First-principles data

Calculations on t-HfO2 (ε_[110] = -0.8%, uniaxial) with DFT-HSE06 yield an avg. transverse strain ε_T of 0.160 %.

With DFT-PBEsol, we obtain for MnFe3Ni12 (P4/mmm) (-0.5% uniaxial strain along [110]) an avg. transverse strain ε_T of 0.136 %.

With DFT-r2SCAN, we obtain for Al1 Cd1 Rh4 Ti1 Zn1 (No. 99) (ε_[001] = +2%, uniaxial) an avg. transverse strain ε_T of -0.712 %.

With r²SCAN+rVV10, we obtain for Ge1 Sb4 Se7 (No. 164) (ε_[1-100] = +0.5%, uniaxial) an avg. transverse strain ε_T of -0.159 %.

Calculations on Hf1 S6 Sn1 Ti1 (No. 148) (ε_[11-20] = +1.5%, uniaxial) with HSE06+D3 yield an avg. transverse strain ε_T of -0.331 %.

Calculations on Al4 C5 Zr2 (No. 166) (ε_[1-100] = +1%, uniaxial) with DFT-r2SCAN yield an avg. transverse strain ε_T of -0.208 %.

With DFT-r2SCAN, we obtain for Hg3Zn5S6Te2 (P3m1) (+0.5% uniaxial strain along [0001]) an avg. transverse strain ε_T of -0.146 %.

Calculations on δ-Pd2Al3 (P-3m1) (+2% uniaxial strain along [1-100]) with DFT-r2SCAN yield an avg. transverse strain ε_T of -0.538 %.